DFT results

* lanthanum disilicate (space group C2/m, No. 12): r2SCAN+D3(BJ)-ATM lowest optical-branch frequency at the BZ center (negative for an imaginary mode) 43.20 cm-1, mean electronic dielectric constant ε$_∞$ 3.181, direction-averaged n(0) 1.784 [measured: La2Si2O7 (phase not stated): refractive index = 1.762 (at 589 nm, greatest principal value)]
* Y2AgO2 (space group I4/mmm): r²SCAN lowest optical-branch frequency at the BZ center (negative for an imaginary mode) 70.20 cm-1
* Bi2Sb2SSeTe4 (space group Cm), -1% uniaxial strain along [001]: rVV10 lowest optical-branch frequency at the BZ center (negative for an imaginary mode) 31.34 cm-1
* Ta2Al3In (space group Fmmm): PET-MAD-S 1.6 (machine-learned potential) lowest optical-branch frequency at the BZ center (negative for an imaginary mode) -82.17 cm-1
* AlGd$_3$C (space group Pm$\bar{3}$m, No. 221), -1.2% biaxial strain in the (001) plane: r²SCAN lowest optical-branch frequency at the BZ center (negative for an imaginary mode) 59.03 cm-1
* Ti$_4$HfS$_4$Se$_6$ (space group P3m1, No. 156), -1.2% uniaxial strain along [1-100]: rVV10 lowest optical-branch frequency at the BZ center (negative for an imaginary mode) 14.50 cm-1
* Cu2CdSiSe4 (space group Pmn21), +1% uniaxial strain along [100]: r²SCAN lowest optical-branch frequency at the BZ center (negative for an imaginary mode) 40.61 cm-1
* chalcopyrite cadmium germanium phosphide: SevenNet-l3i5 (machine-learned potential) lowest optical-branch frequency at the BZ center (negative for an imaginary mode) 62.08 cm-1
* ScMoC2 (space group P63/mmc): PET-MAD-S 1.6 (machine-learned potential) lowest optical-branch frequency at the BZ center (negative for an imaginary mode) 128.6 cm-1
* Sn$_6$Se$_5$Te (space group C2/m, No. 12): GGA-PBEsol lowest optical-branch frequency at the BZ center (negative for an imaginary mode) 15.16 cm-1
* orthorhombic copper germanide, -1.5% uniaxial strain along [001]: HSE lowest optical-branch frequency at the BZ center (negative for an imaginary mode) 104.8 cm-1
* SnPbTe$_2$ (space group R3m, No. 160), +1.2% uniaxial strain along [1-100]: LDA lowest optical-branch frequency at the BZ center (negative for an imaginary mode) 49.36 cm-1